First-principles data

Compound & Symmetry & Functional & Remark & Result & experiment \\
\hline
junction between Mg$_{0.4375}$Cd$_{0.5625}$Se and MgS (substrate: MgS$_{0.375}$Se$_{0.625}$(001)) & - & HSE06+SOC & - & conduction band step from Mg0.4375Cd0.5625Se to MgS 1.00 eV; valence band step from MgS to Mg0.4375Cd0.5625Se 1.16 eV; calculated band gap E$_{g}$ of Mg0.4375Cd0.5625Se 2.17 eV; calculated band gap E$_{g}$ of MgS 4.33 eV & - \\
cubic LaZn (110)/cubic La$_{2}$Hf$_{2}$O$_{7}$ (110) junction & - & r2SCAN+rVV10 & - & d$_{min}$ (film–substrate) 2.32 angstrom; interface dipole Δ 1.12 eV & - \\
R-3m Bi4Se3(0001) on Fm-3m ThGe(100) & - & r2SCAN+rVV10 & - & W$_{sep}$ 0.901 J/m2; d$_{min}$ (film–substrate) 2.42 angstrom; contact potential difference Φ(Bi$_{4}$Se$_{3}$) − Φ(ThGe) 0.968 eV & - \\
tetragonal CuAlS$_{2}$ (101)/rhombohedral CaPtF$_{6}$ (01$\bar{1}$2) junction & - & r2SCAN+rVV10 & - & W$_{sep}$ 0.766 J/m2; d$_{min}$ (film–substrate) 1.74 angstrom; interface dipole Δ 0.113 eV & - \\
body-centered tetragonal In (110)/TiO$_{2}$ (112) (I4$_{1}$/amd) contact & - & r2SCAN+rVV10 with HSE06 band edges & this method failed a lab check: a barrier's change between two metals on one substrate & Schottky barrier height for electrons 0.199 eV; Schottky barrier height for holes 3.39 eV & - \\
wolframite InNbO$_{4}$ (110)/hexagonal NaO (10$\bar{1}$0) heterostructure & - & r2SCAN+rVV10 with HSE06 band edges & - & valence band step from NaO to InNbO$_{4}$ -2.92 eV; conduction band step from NaO to InNbO$_{4}$ -2.03 eV & - \\
theta-Al2O3 & C2/m & r²SCAN & - & formation energy per atom -3.29 eV/atom & Al2O3 (hexagonal, R-3c): formation enthalpy = -1675 kJ/mol (298.15 K) \\
cubic TmMg(100) on a tetragonal Cu2ZnGeS4(001) substrate & - & r2SCAN+rVV10 & - & d$_{min}$ (film–substrate) 2.54 angstrom; interface dipole Δ -1.32 eV & - \\
trirutile Bi$_{2}$MgO$_{6}$ (110)/cubic AlAs (110) heterostructure & - & r2SCAN+rVV10 with HSE06 band edges & - & valence band step from AlAs to Bi$_{2}$MgO$_{6}$ -1.16 eV; conduction band step from AlAs to Bi$_{2}$MgO$_{6}$ -2.07 eV & - \\
fcc Rh (100)/rhombohedral RbNdO$_{2}$ (10$\bar{1}$4) junction & - & r2SCAN+rVV10 & - & d$_{min}$ (film–substrate) 2.08 angstrom; interface dipole Δ 3.21 eV & - \\
cubic TaN (100)/cubic KCl (100) junction, lattice match 2 & - & r2SCAN+rVV10 & - & d$_{min}$ (film–substrate) 2.82 angstrom; interface dipole Δ 1.03 eV & - \\
hexagonal MnBi (10$\bar{1}$1)/tetragonal Ba$_{2}$ZnN$_{2}$ (101) junction & - & r2SCAN+rVV10 & this method failed a lab check: work of separation & W$_{sep}$ 1.89 J/m2 & - \\
L21 Co$_{2}$FeAl (110)/cubic TiNiSn (110) contact & - & r2SCAN+rVV10 with HSE06 band edges & this method failed a lab check: a barrier's change between two metals on one substrate & Schottky barrier height for electrons 0.173 eV; Schottky barrier height for holes 0.422 eV & - \\
4H-SiC/La$_{0.7}$Al$_{0.3}$O$_{1.5}$ interface & - & r²SCAN & a learned potential made the glass & dielectric film density 5.41 g cm⁻³; ion-clamped dielectric constant of the insulator 3.78 & - \\
junction between β-Ga1.75In0.25O3 and β-Ga1.75Al0.25O3 (substrate: β-Ga1.75Al0.25O3(001)) & - & a dielectric-dependent hybrid+SOC & - & conduction band step from β-Ga1.75In0.25O3 to β-Ga1.75Al0.25O3 0.395 eV; calculated band gap E$_{g}$ of β-Ga1.75In0.25O3 4.90 eV; calculated band gap E$_{g}$ of β-Ga1.75Al0.25O3 5.30 eV & - \\
rhombohedral Ca$_{2}$PI (10$\bar{1}$4)/cubic BaSnO$_{3}$ (110) junction & - & r2SCAN+rVV10 & - & W$_{sep}$ 1.04 J/m2; d$_{min}$ (film–substrate) 1.73 angstrom; interface dipole Δ -0.669 eV & - \\